Simulation summary

[HISS] Mg2SeTe (space group P3m1), (11-20) surface, 11.0 Å film: conduction band minimum below the vacuum level = 3.01 eV
[r2SCAN+SOC] Ag2Al(001) slab (space group C2/c), 6.9-Å-thick slab (remark: doubtful): density of states N(E) averaged over approximately E_F ± 0.2 eV = 0.488 states/eV per atom